Computed values

D019 WCo3 in P6_3/mmc, #194 was studied in r²SCAN, where its compression modulus equals 254 GPa.
TiMo6Se8 in R-3, #148 was studied in r²SCAN, where its compression modulus equals 70 GPa.
Mn4OsIr2Ga in Pmm2 was studied in r²SCAN, where its compression modulus equals 188 GPa.
Within r²SCAN, Nb4CrC4 in I4/m, #87 is found to have a compression modulus of 206 GPa.
WBeB in Cmcm, #63 was studied in r²SCAN, where its compression modulus equals 240 GPa.
Within r²SCAN, Cs3AgI2 in Cmcm, #63 is found to have a compression modulus of 9 GPa.
Within r²SCAN, CsFeO2 in P2_1, #4 is found to have a compression modulus of 41 GPa.
Ti3NbO8 in P2/m, #10 was studied in r²SCAN, where its compression modulus equals 222 GPa.
Cr2TiN2 in C2/m was studied in r²SCAN, where its compression modulus equals 184 GPa.
Ni4B3 in Pnma was studied in r²SCAN, where its compression modulus equals 277 GPa.
Within r²SCAN, Mn3CuC in Pm-3m is found to have a compression modulus of 116 GPa.
Li3Be2(PO4)F4 in I-4, #82 was studied in r²SCAN, where its compression modulus equals 60 GPa.
ZrMnGe in Pnma, #62 was studied in r²SCAN, where its compression modulus equals 121 GPa.
Within r²SCAN, AgInS2 in Pnma, #62 is found to have a compression modulus of 65 GPa. As measured, AgInS2 (chalcopyrite, I-42d) has a bulk modulus of 54.1 GPa.
Within r²SCAN, Hg3Cd4Te6I2 in Cm is found to have a compression modulus of 23 GPa.
Within r²SCAN, antiperovskite Fe3PtN is found to have a compression modulus of 217 GPa.